Compound; Symmetry; Case; Theory; Result
Fe4InGa; P-3m1; (1+1) SL; DFT (LDA); "density of states within about 0.4 eV of the Fermi energy 0.643 states/eV per atom; DOS spin polarization near E_F -22.11 %; Hill shear modulus 53.75 GPa; Young's modulus E in the Hill approximation 146.5 GPa; elastic stiffness constant C11 306.6 GPa; elastic stiffness constant C12 135.9 GPa"
Sc4Ru2LiCu; P4/mmm; (1+1) SL; DFT (r2SCAN); density of states within about 0.4 eV of the Fermi energy 0.569 states/eV per atom